Calculated properties

Pa3Ru2RhGa3 [P-62m]
functional: r2SCAN meta-GGA
states at the Fermi level: 0.69 per eV per atom